Simulation summary

| Crystal | Space group | System | Method | Result |
|---|---|---|---|---|
| Ho2VFeO6 | P21/c | - | PBE+U | lattice constant a 5.304 Å; lattice constant b 5.646 Å; lattice constant c 9.318 Å; β of the conventional cell 124.5 ° |
| NbSSe | - | sheet | PBEsol | lattice constant a 3.359 Å; mean distance to the nearest neighbour 2.498 Å; height between the outermost atoms 3.221 Å; shortest distance from S to its first shell of neighbours 2.450 Å; longest distance from S to its first shell of neighbours 2.450 Å |
| HfSnO4 | R-3m | at 2.5 GPa | PBEsol | lattice constant a 3.508 Å; lattice constant c 18.02 Å; density 9.369 g/cm³; mean distance to the nearest neighbour 2.165 Å; shortest distance from Sn to its first shell of neighbours 2.169 Å; longest distance from Sn to its first shell of neighbours 2.251 Å |
| Cs3BrI2 | P4/mmm | - | PBEsol | lattice constant a 4.422 Å; lattice constant c 13.30 Å; density 4.677 g/cm³; mean distance to the nearest neighbour 3.811 Å; shortest distance from Br to its first shell of neighbours 3.750 Å; longest distance from Br to its first shell of neighbours 3.750 Å |